DFT results

## orthorhombic TiNbB4 (space group No. 47)
r²SCAN results
volumetric mass density: 5.73 g/cm^3
formation energy ΔEcp relative to the most competing phases: -3 meV atom⁻¹
cohesive energy (E_coh): 6.93 eV/atom
D(EF): 0.24 per eV per atom